Computed values

Hf0.5Zr0.5O2 in the tetragonal P42/nmc phase with 6.25% calcium and 12.5% tantalum substitution on the cation sublattice (no applied stress, one SQS realization with cell contents Hf13Zr13Ta4Ca2O64) was studied in r2SCAN+rVV10 (remark: the tetragonal cell is distorted, and is tetragonal only on average), where its effective number of nearest neighbors of Ta equals 5.5, its mean Ta bond length equals 1.978 Å, its effective number of nearest neighbors of Hf equals 6.3, its mean Hf bond length equals 2.119 Å, its effective number of nearest neighbors of Zr equals 6.3 and its mean Zr bond length equals 2.135 Å.